DFT results

1. Ca2CuNiIn4 in Amm2: DFT-LDA theoretical band gap 0.0 eV